Calculated properties

At the r²SCAN level, HfAgSn2 (C2) shows a ΔHf of -0.16 eV per atom.
According to r2SCAN+rVV10, NiGaS2 (I212121) has a ΔHf of -0.62 eV per atom.
According to r2SCAN+rVV10, ordered In0.5Ga1.5S3 (Pnma) has a ΔHf of -0.81 eV per atom.
According to r2SCAN+U, InTi2RuO5 (P21/c) has a ΔHf of -2.47 eV per atom.
According to r²SCAN, CsFeSiO4 (C2) has a ΔHf of -2.33 eV per atom.
At the r²SCAN level, Mg2IrO4 (Imma) shows a ΔHf of -2.03 eV per atom.
According to r²SCAN, Co2Ni (Pnma) has a ΔHf of -0.01 eV per atom.
In experiments on GeS (orthorhombic, Pnma), the formation enthalpy is -69 kJ/mol. At the r2SCAN+rVV10 level, GeS (germanium monosulfide) (R-3m) shows a ΔHf of -0.27 eV per atom.